Simulation summary

surface reaction Al(Me-amd)Cl₂* ⟶ AlCl₂* + Me-amd* on an Al-terminated Ni₂Al₃(101̄1) slab, Me-amd: N,N'-dimethylacetamidinate by r²SCAN+rVV10//rev-vdW-DF2 (remark: this method puts whole depositions too far uphill) -> reaction energy E_rxn, non-interacting separate adsorbates 0.36 eV
the reaction Cu(hfac)(cod)* → Cu(CF3C(O)CC(CF3)O)(cod)* + H* on Al-terminated θ-CuAl2(001) precovered with 3.8 C2H5 per nm², 1.83 nm² cell, cod: 1,5-cyclooctadiene, hfac: hexafluoroacetylacetonate by harmonic transition-state theory on rev-vdW-DF2 (remark: this method missed its lab check on clean surfaces' barriers; the layer rearranges into a higher form than its reference, and a lower one may exist; an adsorbed state may be short-lived; it may split as it lands; the surface itself rearranges; may be too fast, as any rise to the separated fragments isn't counted) -> log10 of the rate constant of the forward reaction in s⁻¹ at 200 °C -9.9, log10 of the rate constant of the forward reaction in s⁻¹ at 300 °C -5.9, log10 of the rate constant of the forward reaction in s⁻¹ at 400 °C -3.0